Simulation summary

| Formula | Symmetry | Case | Method | Remark | Result |
|---|---|---|---|---|---|
| ferroelectric LiNbO3 | R3c | interstitial Pd | hybrid DFT (HSE06) | a lower state may be missing; a charge may not be stable; the guest may have taken a host atom's site; this method missed its lab check on levels | FWHM at 300 K of the luminescence from electron capture by a centre of charge +3 0.78 eV |
| single Zr adatom at a triangular-microfacet step edge (B step) on the (111) face of Rh | - | - | DFT (PBEsol) | - | first-neighbour Rh distance at the step foot 2.53 Å; Bader charge at the step's foot 1.40 e; unsigned Hirshfeld atomic spin moment at the foot of the step 0.00 Bohr magnetons |
| reaction Ru(CH3)Cp(CO)2* → Ru(CH2)Cp(CO)2* + H* on Ru(0001) precovered with 1.9 (Cp) per nm² | - | simulation cell of 1.59 nm² in the surface plane | rev-vdW-DF2 | this method missed its lab check on clean surfaces' barriers; the clean surface's value is doubtful | transition-state destabilisation relative to the clean surface, both energies referenced to the gas (positive = less stable) 0.21 eV |
| α-cristobalite SiO2(101) with a surface chlorine density of 4.9 nm⁻² | - | etch step (*O)3SiCl + HF(g) + HF(g) → (*O)2SiClF + *OH + HF(g) (HF breaking the Si-O back bond, with a second HF as the proton's relay), periodic slab with a lateral area of 1.63 nm² | HSE06-D3(BJ)//r2SCAN+rVV10 | not checked against measurements | energy of co-adsorption of both molecules prior to reaction (exothermic negative) -0.52 eV; ΔE (separated reactants → separated products) 0.63 eV; E(separated products) − E(separated reactants) at the best site found -0.22 eV; energy of reaction from infinitely separated reactants to surface-bound products prior to desorption 0.48 eV |